| Compound | System | Functional | Remark | Dopant segregation energy ΔE_seg from the slab centre (negative when favoured) [eV per Gd] |
|---|---|---|---|---|
| a free-standing (001) film of 6 cation layers cut from monoclinic (P21/c) HfO2 | 2×1 cell, bare, doped with 2 Gd for Hf and 1 O vacancy per 53 Å² cell, dopants in the second cation layer | r2SCAN+rVV10 | this method missed its lab check; includes a move of the O vacancy to the surface; the doped film is only metastable with the dopants in the middle | -0.444 |
| unsupported (101) nanosheet comprising 6 cationic layers of t-Hf0.5Zr0.5O2 (P42/nmc) | indexed on a 3.6 × 3.6 × 5.2 Å cell, Hf and Zr in alternate planes, bare, doped with 2 Gd for Hf and 1 O vacancy per 45 Å² cell, dopants in the second cation layer | r2SCAN+rVV10 | this method missed its lab check; the doped film is only metastable with the dopants in the middle | -0.511 |